Computed values

Y-substituted β-Ga2O3 (C2/m, Y on Ga sites, Y/(Y+Ga) = 8.33 at.%, 3.2×10²¹ cm⁻³), charge-neutral periodic doping, site bonded to 6 oxygen atoms, cell fixed to the undoped r2SCAN lattice, no spin-orbit interaction; r2SCAN (remark: not checked against measurements); zone-folding-corrected conduction-band group velocity relative to the undoped band's, at the Fermi level that one electron per dopant would give 0.99; Bloch character of the unfolded conduction band at the filling level for one electron per dopant atom 87 %; Y character of the conduction band at the Fermi level corresponding to one electron per dopant 2.1 %; host CB weight on the substitution site before doping (at EF for one electron per dopant) 4.0 %
cubic BN (F-43m) doped with S on 3.12% of the N sites (2.7×10²¹ cm⁻³), neutral dopants arranged periodically, fixed undoped r2SCAN cell, without spin-orbit interaction; HSE06 on r²SCAN geometries (remark: not checked against measurements); Fermi velocity relative to that of the undoped band, corrected for supercell zone folding 0.99; unfolded-band spectral weight at kF 96 %; S character of the band at the Fermi surface 7.7 %; projection of the pristine host band onto the atom the dopant replaces, at the Fermi surface 1.3 %
Li-doped ZnSe (F-43m, 3.4×10²⁰ cm⁻³, 1.56% of Zn sites substituted), neutral dopants arranged periodically, fixed undoped r2SCAN cell, without spin-orbit interaction; r2SCAN (remark: not checked against measurements); Fermi velocity relative to that of the undoped band, corrected for supercell zone folding 0.96; unfolded-band spectral weight at kF 95 %; Li character of the band at the Fermi surface 0.3 %; projection of the pristine host band onto the atom the dopant replaces, at the Fermi surface 0.3 %
P-substituted InGaZnO4 (R3m, 11.1% of the In sublattice, 1.4×10²¹ cm⁻³), crystal with separate Ga and Zn layers, neutral dopants in a periodic supercell, undoped r2SCAN lattice parameters, Cs site symmetry, without SOC; LAK on r²SCAN geometries (remark: not checked against measurements; another form is close in energy, and other methods may prefer it); zone-folding-corrected conduction-band group velocity relative to the undoped band's, at the Fermi level that one electron per dopant would give 0.92; Bloch character of the unfolded conduction band at the filling level for one electron per dopant atom 85 %; P character of the conduction band at the Fermi level corresponding to one electron per dopant 2.0 %; host CB weight on the substitution site before doping (at EF for one electron per dopant) 2.9 %
hexagonal SiC (4H, P6₃mc) containing 7.6×10²⁰ Cd atoms/cm³ in place of 1.56% of the C atoms, neutral impurity under periodic boundary conditions, hexagonal-layer site surrounded by 4 Si, site-symmetry group 3m, cell held at the undoped r2SCAN lattice, without spin-orbit coupling; r2SCAN (remark: not checked against measurements); ratio of doped to undoped valence-band velocity, folding-corrected, at the level for one hole per dopant 0.92; unfolded VB spectral weight retention at the one-hole-per-dopant level 85 %; Cd orbital weight in the valence band at EF for one hole per dopant 0.3 %; pristine-crystal projected weight of the VB on the substituted atom at the level one hole per dopant would reach 1.2 %
Sn-doped BAs (F-43m, 5.7×10²⁰ cm⁻³, 1.56% of B sites substituted), neutral dopants arranged periodically, fixed undoped r2SCAN cell, without spin-orbit interaction; HSE06 on r²SCAN geometries (remark: not checked against measurements); Fermi velocity relative to that of the undoped band, corrected for supercell zone folding 0.99; unfolded-band spectral weight at kF 81 %; Sn character of the band at the Fermi surface 5.5 %; projection of the pristine host band onto the atom the dopant replaces, at the Fermi surface 0.7 %
BP (F-43m) at 3.12% Be occupancy of the B site (1.3×10²¹ Be atoms per cm³), neutral dopants arranged periodically, fixed undoped r2SCAN cell, without spin-orbit interaction; HSE06 on r²SCAN geometries (remark: not checked against measurements); Fermi velocity relative to that of the undoped band, corrected for supercell zone folding 0.99; unfolded-band spectral weight at kF 90 %; Be character of the band at the Fermi surface 3.6 %; projection of the pristine host band onto the atom the dopant replaces, at the Fermi surface 1.4 %
GaSb (F-43m) with O on 3.12% of the Sb sites (5.5×10²⁰ cm⁻³), periodic array of neutral dopants, at the undoped r2SCAN+rVV10 lattice, site symmetry 3m, no spin-orbit coupling; LAK on r²SCAN geometries (remark: not checked against measurements; another form is close in energy, and other methods may prefer it; its carriers are neither clearly free nor bound); zone-folding-corrected conduction-band group velocity relative to the undoped band's, at the Fermi level that one electron per dopant would give 0.81; Bloch character of the unfolded conduction band at the filling level for one electron per dopant atom 60 %; O character of the conduction band at the Fermi level corresponding to one electron per dopant 0.9 %; host CB weight on the substitution site before doping (at EF for one electron per dopant) 1.6 %
InGaZnO4:H (R3m) at a doping concentration of 4.9×10²⁰ cm⁻³ (1% of O replaced), Ga and Zn on distinct layers, neutral supercell dopants, site coordinated by 1 Ga + 3 Zn, host r2SCAN lattice constants, SOC neglected; TASK on r²SCAN geometries (remark: not checked against measurements); Fermi velocity relative to that of the undoped band, corrected for supercell zone folding 0.93; unfolded-band spectral weight at kF 96 %; H character of the band at the Fermi surface 0.3 %; projection of the pristine host band onto the atom the dopant replaces, at the Fermi surface 0.4 %
Mg-substituted GaAlAs2 (P-4m2, 12.5% of the Al sublattice, dopant concentration 1.4×10²¹ cm⁻³), ordered-alloy model without spin-orbit coupling, periodic arrangement of neutral dopant atoms, undoped bulk r2SCAN cell dimensions; LAK on r²SCAN geometries (remark: not checked against measurements); Fermi velocity relative to that of the undoped band, corrected for supercell zone folding 0.93; unfolded-band spectral weight at kF 81 %; Mg character of the band at the Fermi surface 1.5 %; projection of the pristine host band onto the atom the dopant replaces, at the Fermi surface 1.1 %
Zn2SnO4 (P4122) with 12.5% of the Zn sites occupied by Sb (3.1×10²¹ cm⁻³), uncharged dopants in a regular array, each next to 4 oxygen atoms, r2SCAN lattice as before doping, point symmetry 2 at the dopant, SOC ignored; HSE06 on r²SCAN geometries (remark: not checked against measurements; its carriers are neither clearly free nor bound); zone-folding-corrected conduction-band group velocity relative to the undoped band's, at the Fermi level that one electron per dopant would give 0.80; Bloch character of the unfolded conduction band at the filling level for one electron per dopant atom 67 %; Sb character of the conduction band at the Fermi level corresponding to one electron per dopant 11 %; host CB weight on the substitution site before doping (at EF for one electron per dopant) 3.3 %
C-doped GaSb (F-43m, 2.7×10²⁰ cm⁻³, 1.56% of Ga sites substituted), non-SOC calculation, ordered array of charge-neutral dopants, undoped r2SCAN+rVV10 cell parameters; LAK on r²SCAN geometries (remark: not checked against measurements); zone-folding-corrected conduction-band group velocity relative to the undoped band's, at the Fermi level that one electron per dopant would give 0.85; Bloch character of the unfolded conduction band at the filling level for one electron per dopant atom 85 %; C character of the conduction band at the Fermi level corresponding to one electron per dopant 2.1 %; host CB weight on the substitution site before doping (at EF for one electron per dopant) 0.8 %
Ge:Cd (Fd-3m, [Cd] = 6.8×10²⁰ cm⁻³, 1.56% of Ge sites), neutral dopants in a periodic supercell, undoped r2SCAN lattice parameters, without SOC, CBM taken at L; TASK on r²SCAN geometries (remark: not checked against measurements; the band is ill-defined at some k-points; the mass is rough, as the band is strongly mixed); Fermi velocity relative to that of the undoped band, corrected for supercell zone folding 0.92
InGaZnO4:Br (R3m) at a doping concentration of 7.7×10²⁰ cm⁻³ (1.56% of O replaced), Ga and Zn on distinct layers, neutral supercell dopants, site coordinated by 1 Ga + 3 Zn, host r2SCAN lattice constants, SOC neglected; r2SCAN (remark: not checked against measurements); Fermi velocity relative to that of the undoped band, corrected for supercell zone folding 1.02; unfolded-band spectral weight at kF 97 %; Br character of the band at the Fermi surface 0.9 %; projection of the pristine host band onto the atom the dopant replaces, at the Fermi surface 0.7 %
Zn2SnO4 (P4122) with 6.25% of the Zn sites occupied by Al (1.5×10²¹ cm⁻³), uncharged dopants in a regular array, each next to 6 oxygen atoms, r2SCAN lattice as before doping, point symmetry 2 at the dopant, SOC ignored; TASK on r²SCAN geometries (remark: not checked against measurements); Fermi velocity relative to that of the undoped band, corrected for supercell zone folding 0.98; unfolded-band spectral weight at kF 98 %; Al character of the band at the Fermi surface 0.4 %; projection of the pristine host band onto the atom the dopant replaces, at the Fermi surface 0.9 %
cubic BN (F-43m) doped with Ge on 3.12% of the B sites (2.7×10²¹ cm⁻³), neutral dopants arranged periodically, fixed undoped r2SCAN cell, without spin-orbit interaction; TASK on r²SCAN geometries (remark: not checked against measurements); Fermi velocity relative to that of the undoped band, corrected for supercell zone folding 0.99; unfolded-band spectral weight at kF 96 %; Ge character of the band at the Fermi surface 9.9 %; projection of the pristine host band onto the atom the dopant replaces, at the Fermi surface 1.9 %
ZnTe (F-43m) at 6.25% Na occupancy of the Zn site (1.1×10²¹ Na atoms per cm³), non-SOC calculation, ordered array of charge-neutral dopants, undoped r2SCAN+rVV10 cell parameters; HSE06 on r²SCAN geometries (remark: not checked against measurements); Fermi velocity relative to that of the undoped band, corrected for supercell zone folding 0.87; unfolded-band spectral weight at kF 81 %; Na character of the band at the Fermi surface 0.3 %; projection of the pristine host band onto the atom the dopant replaces, at the Fermi surface 0.9 %
In2O3 (Ia-3) with La on 1.56% of the In sites (4.8×10²⁰ cm⁻³), periodic array of neutral dopants, site beside 6 O, at the undoped r2SCAN lattice, site symmetry 2, no spin-orbit coupling; TASK on r²SCAN geometries (remark: not checked against measurements; another form is close in energy, and other methods may prefer it); zone-folding-corrected conduction-band group velocity relative to the undoped band's, at the Fermi level that one electron per dopant would give 0.99; Bloch character of the unfolded conduction band at the filling level for one electron per dopant atom 98 %; La character of the conduction band at the Fermi level corresponding to one electron per dopant 0.2 %; host CB weight on the substitution site before doping (at EF for one electron per dopant) 0.9 %
diamond (Fd-3m) with Ge_C defects at a concentration of 1.4×10²¹ cm⁻³ (site fraction 0.781%), neutral dopants arranged periodically, fixed undoped r2SCAN cell, without spin-orbit interaction; r2SCAN (remark: not checked against measurements); zone-folding-corrected conduction-band group velocity relative to the undoped band's, at the Fermi level that one electron per dopant would give 1; Bloch character of the unfolded conduction band at the filling level for one electron per dopant atom 93 %; Ge character of the conduction band at the Fermi level corresponding to one electron per dopant 1.3 %; host CB weight on the substitution site before doping (at EF for one electron per dopant) 0.8 %
Zn2SnO4 (P4122) with 25% of the Sn sites occupied by Sb (3.1×10²¹ cm⁻³), neutral dopants arranged periodically, fixed undoped r2SCAN cell, without spin-orbit interaction; HSE06 on r²SCAN geometries (remark: not checked against measurements); Fermi velocity relative to that of the undoped band, corrected for supercell zone folding 0.98; unfolded-band spectral weight at kF 81 %; Sb character of the band at the Fermi surface 22 %; projection of the pristine host band onto the atom the dopant replaces, at the Fermi surface 6.1 %
Se-site-doped 2H-MoSe2 (P63/mmc) with an atomic ratio Sb/(Se + Sb) of 2.08% (6.7×10²⁰ cm⁻³), periodically doped bulk layered solid, neutral dopants, cell held at the pristine r2SCAN+rVV10 size and shape, no spin-orbit interaction; LAK on r²SCAN+rVV10 geometries (remark: not checked against measurements); Fermi velocity relative to that of the undoped band, corrected for supercell zone folding 0.90; unfolded-band spectral weight at kF 71 %; Sb character of the band at the Fermi surface 7.2 %; projection of the pristine host band onto the atom the dopant replaces, at the Fermi surface 0.5 %
Br-substituted InGaZnO4 (R3m, 2.78% of the O sublattice, 1.4×10²¹ cm⁻³), Ga/Zn layer-ordered crystal, charge-neutral dopants repeated periodically, Ga_1Zn_3-coordinated Cs site, cell at the pristine-host r2SCAN lattice, spin-orbit omitted; LAK on r²SCAN geometries (remark: not checked against measurements); Fermi velocity relative to that of the undoped band, corrected for supercell zone folding 1; unfolded-band spectral weight at kF 96 %; Br character of the band at the Fermi surface 1.1 %; projection of the pristine host band onto the atom the dopant replaces, at the Fermi surface 1.2 %
GaSb (F-43m) with P on 3.12% of the Sb sites (5.5×10²⁰ cm⁻³), periodic array of neutral dopants, at the undoped r2SCAN+rVV10 lattice, no spin-orbit coupling; TASK on r²SCAN geometries (remark: not checked against measurements); zone-folding-corrected conduction-band group velocity relative to the undoped band's, at the Fermi level that one electron per dopant would give 0.97; Bloch character of the unfolded conduction band at the filling level for one electron per dopant atom 88 %; P character of the conduction band at the Fermi level corresponding to one electron per dopant 3.3 %; host CB weight on the substitution site before doping (at EF for one electron per dopant) 1.6 %
Sn-substituted InAlP2 (P-4m2, 12.5% of the Al sublattice, dopant concentration 1.4×10²¹ cm⁻³), ordered-alloy model without spin-orbit coupling, periodic arrangement of neutral dopant atoms, undoped bulk r2SCAN cell dimensions; TASK on r²SCAN geometries (remark: not checked against measurements; its carriers are neither clearly free nor bound); zone-folding-corrected conduction-band group velocity relative to the undoped band's, at the Fermi level that one electron per dopant would give 0.96; Bloch character of the unfolded conduction band at the filling level for one electron per dopant atom 93 %; Sn character of the conduction band at the Fermi level corresponding to one electron per dopant 11 %; host CB weight on the substitution site before doping (at EF for one electron per dopant) 2.5 %